DFT results

r2SCAN run on LaSiBO5 (#144) finished: elastic constant (C15) = -2.6 GPa
r2SCAN run on Mg2ZnWN4 (I-42m) finished: energy above hull = 32 meV/atom, cohesive energy = 4.83 eV/atom, density = 5.82 g/cm³, formation energy with spin-orbit coupling = -0.819 eV/atom
r2SCAN run on Nb2VSi2 (#127) finished: absorption of a small sphere in water (400 to 700 nm) = 13 μm²/μm³, absorption of a small sphere in water (700 to 1350 nm) = 4.4 μm²/μm³
r2SCAN run on Ti2NbNi2 (P4/mbm) finished: resistivity times mean free path along worst axis = 24.0 ×10⁻¹⁶ Ω m², spin polarisation of current = 6 %
r2SCAN run on Sr2YPt4Zn3 (#115) finished: shear modulus = 26.6 GPa, Young's modulus = 72.5 GPa, Poisson ratio = 0.36, density = 9.81 g/cm³, hydrostatic bulk modulus = 86.8 GPa, universal anisotropy index = 0.24
r2SCAN+rVV10 run on Cs3NaU3S8 (#166) finished: volume = 30.7 Å³ per atom
r2SCAN run on SmNi2Sb2 (#129) finished: electrons per atom (filled shells, Sm 5d) = 2.3, band centre from the Fermi level (filled shells, Sm 5d) = -2.71 eV, electrons per atom (filled shells, Ni 3d) = 9.0, band centre from the Fermi level (filled shells, Ni 3d) = -2.03 eV, electrons per atom (filled shells, Sb 5s) = 1.6, band centre from the Fermi level (filled shells, Sb 5s) = -10.25 eV
HSE06 run on ordered MnI0.5Br1.5 (#164) finished: calculated band gap = 3.61 eV